First-principles data

InGaZnO4 with an amorphous structure, O atom (bonded to 1 In, 1 Ga and 1 Zn; 3.30 Å from the defect) at an O vacancy (charge +2; the missing O was bonded to 2 In and 1 Zn; nearest metals Zn at 2.1 Å, In at 2.2 Å, In at 2.4 Å, Ga at 3.1 Å and Ga at 3.4 Å) by HSE06 on r2SCAN geometries (remark: such values missed their lab check; a learned potential made the glass) -> ¹⁷O C_Q 6.35 MHz